PBEsol ΔSCF on r²SCAN+rVV10 geometries predicts that a surface Al atom (bonded to 3 O; level with the surface's top heavy atom; one of 7 alike) of bare alpha-Al₂O₃ (0001) (remark: its calibration, in a metal, may not carry over) has an Al 2p3/2 BE (vs. E_vac, one-point calibration to experiment) of 78.91 eV.